Computed values

Crystal  Symmetry  Case  Method  Remark  Result
(112̄0) rhombohedral IrCo surface  R3̄m  d_slab = 5.2 Å  PBE  -  electronic DOS in a window of about ±0.2 eV centered on the Fermi energy 1.469 states/eV per atom; near-EF spin polarization -17.63 %; largest atomic spin magnetic moment 1.744 μB
monoclinic Li₂CuTeS₃I  Cm  -  SevenNet-0 (machine-learned potential)  -  enthalpy of formation -0.6 eV/atom
Sb4SSeTe4  C2/m  sheet, 2 layers  HSE06  -  calculated energy gap 0.7 eV
(112̄0) rhombohedral ScGaZnO₄ surface  R3m  d_slab = 4.9 Å  HSE03  -  VBM depth below vacuum 6.6 eV
NiCuAl  Cm  (010) surface, 8.2 Å film  PET-OMat-S (machine-learned potential)  -  specific surface energy 1.7 J m-2
monoclinic Ga₃AlN₄  Cm  -  PBE  -  cell volume per atom 11 Å3/atom
(001) tetragonal LiGaO₂ surface  I4₁/amd  d_slab = 4.3 Å  LDA  doubtful: it includes the strain energy of another functional's geometry  specific surface energy 1.4 J m-2
orthorhombic TaMo  Cmmm  Fe(Mo), with 6.25% iron  PBE  -  a-axis lattice constant 3.223 Å; length of lattice vector b 4.662 Å; c-axis length 4.464 Å; average bond length at the dopant site (8 nearest neighbors) 2.770 Å; change in cell volume per atom -0.844 %